Simulation summary

Calculations on GaAl4N5 (I4/m) with mTASK yield an effective mass of electrons of 0.56 m0. Calculations on Ir4Sb4TeS3 (R3) with r²SCAN yield an effective mass of electrons of 0.63 m0. Calculations on LuSc3C3 (Cc) with PBEsol (remark: doubtful: the gap is so narrow that the bands may be inverted) yield an effective mass of electrons of 0.09 m0. With r²SCAN, we obtain for bismuth selenide (Bi2Se3) (P31c) ((10-10)-plane biaxial strain: +2%) an effective mass of electrons of 0.27 m0. In experiments on unstrained Bi2Se3 (trigonal, R-3m), the electron mass is 0.15 m_e (density-of-states).